Computed values

α-Al2O3 (R-3c), C on Al's site next to C on O's site, charge -1, atom: C with 1 C at 1.32 Å and 2 O at 1.43 to 1.46 Å, part of the defect by r2SCAN ΔSCF (remark: such values missed their lab check) → initial-state C 1s binding-energy shift with respect to the C_Al defect with charge +1 -4.46 eV
Ru(0001)-p(2×2)-O (θ = 1/4, hcp sites), C atom (bonded to H, 2 C and Ru; one of 7 alike) of intact adsorbed Ru(EtCp)2, adsorbate coverage of 0.99 per nm² by r2SCAN ΔSCF on r2SCAN+rVV10 geometries (remark: not checked against measurements) → initial-state part of the C 1s shift (relative to C bonded to H, 2 C and Ru in gaseous Ru(EtCp)2, 1.43, 1.43 and 2.18 Å from its heavy neighbours, after adding the adsorbate-free surface's work function) 1.36 eV
bare Mo(110) slab, C atom (bonded to H, 2 C and Hf; one of 5 alike) of intact adsorbed HfCp(NMe2)3, adsorbate coverage of 0.89 per nm² by r2SCAN ΔSCF on r2SCAN+rVV10 geometries (remark: not checked against measurements) → initial-state part of the C 1s shift (relative to C bonded to H, 2 C and Hf in gaseous HfCp(NMe2)3, after adding the adsorbate-free surface's work function) 1.73 eV
alpha-quartz SiO2 (P3221), C on Si's site next to F on O's site, charge +1, atom: C with 3 O at 1.28 to 1.29 Å, part of the defect by r2SCAN ΔSCF (remark: such values missed their lab check) → initial-state C 1s binding-energy shift with respect to the C_Si defect with charge 0 1.22 eV
pristine TiN(100), C atom (bonded to 4 C) of intact adsorbed tBuCOOH, adsorbate coverage of 0.86 per nm² by r2SCAN ΔSCF on r2SCAN+rVV10 geometries (remark: not checked against measurements; at best metastable, as a reacted form is lower) → initial-state part of the C 1s shift (relative to C bonded to 4 C in gaseous tBuCOOH, after adding the adsorbate-free surface's work function) -0.47 eV
bare (100)-oriented silicon surface with asymmetric dimers in a primitive (2×2) pattern, C atom (bonded to 2 C and O) of intact adsorbed acetylacetone (enol), adsorbate coverage of 0.85 per nm² by r2SCAN ΔSCF on r2SCAN+rVV10 geometries (remark: not checked against measurements; at best metastable, as a reacted form is lower) → initial-state part of the C 1s shift (relative to C bonded to O and 2 C in gaseous Hacac, 1.25, 1.43 and 1.50 Å from its heavy neighbours) 0.21 eV
O-covered Ir(111) (0.25 ML, fcc sites, 2×2), C atom (bonded to 3 H and Pt; 4.3 Å above the adsorbate-free surface's top heavy atom; one of 2 alike) of intact adsorbed Pt(MeCp)Me3, adsorbate coverage of 0.98 per nm² by r2SCAN ΔSCF on r2SCAN+rVV10 geometries (remark: not checked against measurements) → initial-state part of the C 1s shift (relative to C bonded to 3 H and Pt in gaseous Pt(MeCp)Me3, after adding the adsorbate-free surface's work function) 1.86 eV